First-principles data

RhCu (P4mm), lattice fixed to that of PtCu by r2SCAN meta-GGA -> ρph(300 K) in the ab plane 20.87 uOhm cm, ρph(300 K) along c 30.79 uOhm cm, electron-phonon coupling constant λ 0.398, electronic mean free path at T = 300 K 4.121 nm